[PET-OMat-S (machine-learned potential)] W6Mo3Cr3C7N5 (space group P1): volume = 9.9 Å³/atom
[HSE06] Cs3Ag2Cl3Br2 (space group I4/mmm): volume = 38.0 Å³/atom